First-principles data

When rhombohedral Sr₇CaMnFe₇O₂₄ (R3m) is calculated with r2SCAN+U, the site moments (Mn) is 2.85 μB.